| Formula | Symmetry | Functional | net spin moment [μB/atom] |
|---|---|---|---|
| EuTe (europium telluride) | Fm-3m | PBEsol+U | 3.50 |